Calculated properties

Formula; Space group; Case; Theory; Electronic density of states near the Fermi level (within about 0.4 eV) [states/eV per atom]
AsSe; C2/m; with the lattice vectors of AuSe; HSE06; 0.519
HfNbN₂; P6̄m2; (1+1) SL; HSE06; 0.282
ZrTe₃; P2₁/m; -; LDA (VWN); 0.326
Sn₃Bi₂Se₆; P3̄1m; -; HSEsol+SOC; 0.135